{"compound": "ordered CsK₀.₅Rb₀.₅Te₃", "space_group": "Cm", "method": "MS2", "remark": "doubtful", "direction-averaged hole mass mh (harmonic mean) [mₑ]": 1.063}
{"compound": "ordered GaSe₀.₅S₀.₅", "space_group": "R3m", "system": "ultrathin sheet, 3-layer stack", "method": "r2SCAN+D3(BJ)", "direction-averaged hole mass mh (harmonic mean) [mₑ]": 5.656}
{"compound": "Cs₃K₃Te₂SSe₃", "space_group": "R3", "method": "PBEsol", "remark": "doubtful", "direction-averaged hole mass mh (harmonic mean) [mₑ]": 2.358}
{"compound": "Ba₃Lu₂O₆", "space_group": "I4/mmm", "method": "PBEsol", "direction-averaged hole mass mh (harmonic mean) [mₑ]": 1.700, "shear modulus (VRH average) [GPa]": 41.07, "VRH Young's modulus [GPa]": 108.0, "elastic constant C11 [GPa]": 145.5, "elastic constant C12 [GPa]": 96.38}